compound, space group, method, magnetic anisotropy energy density K from PBEsol [MJ/m³], PBEsol MAE per magnetic atom [meV], PBEsol m_orb at the site with the largest local moment [μB]
monoclinic CrPoBr, "P2₁/m, monoclinic", PBEsol with spin-orbit coupling in second variation, 3.46, 1.786, 0.066